DFT results

interstitial O in a non-crystalline In-Ga-Zn mixed oxide (In:Ga:Zn = 3:1:1 by moles of metal), site forming a peroxide O–O dimer in charge state 0, first O bound to In (2.19 Å) and In (2.25 Å), second to Zn (2.05 Å) and In (2.23 Å) / DFT (r2SCAN) (remark: a learned potential made the glass; not checked against measurements, and a related check on crystals missed; the RPA puts such levels lower in energy; one site in one model; includes a lasting rearrangement of the glass) / (0/2-) CTL below the CBM 0.53 eV